Calculated properties

At the r²SCAN level, cubic Ge<sub>7</sub>LiTl(110) [P-43m, no. 215] shows a surface energy of 0.7 J/m².